Computed values

CsAcZnSe3 [Cmcm]
functional: r2SCAN+rVV10
zz component of the Cs electric-field-gradient tensor in its principal axis system: -2.12 ×10²¹ V/m²
Cs quadrupolar asymmetry parameter ηQ: 0.45
Cs quadrupolar coupling magnitude: 0.176 MHz
highest zero-field quadrupole resonance frequency of the Cs nuclei: 0.037 MHz
zz component of the Zn electric-field-gradient tensor in its principal axis system: -5.47 ×10²¹ V/m²
Zn quadrupolar asymmetry parameter ηQ: 0.13

La3Rh4Si4 [I-43m]
functional: DFT (r2SCAN)
zz component of the Si electric-field-gradient tensor in its principal axis system: -4.41 ×10²¹ V/m²
Si quadrupolar asymmetry parameter ηQ: 0.00

Cu2Au4Zn [No. 139]
functional: DFT (r2SCAN)
zz component of the Cu electric-field-gradient tensor in its principal axis system: 0.42 ×10²¹ V/m²
Cu quadrupolar asymmetry parameter ηQ: 0.33
Cu quadrupolar coupling magnitude: 2.25 MHz
highest zero-field quadrupole resonance frequency of the Cu nuclei: 1.15 MHz
zz component of the Zn electric-field-gradient tensor in its principal axis system: 3.26 ×10²¹ V/m²
Zn quadrupolar asymmetry parameter ηQ: 0.00

KNaPdCl6 [P312]
functional: r2SCAN+rVV10
zz component of the K electric-field-gradient tensor in its principal axis system: -0.79 ×10²¹ V/m²
K quadrupolar asymmetry parameter ηQ: 0.00
K quadrupolar coupling magnitude: 1.15 MHz
highest zero-field quadrupole resonance frequency of the K nuclei: 0.574 MHz
zz component of the Na electric-field-gradient tensor in its principal axis system: 0.54 ×10²¹ V/m²
Na quadrupolar asymmetry parameter ηQ: 0.00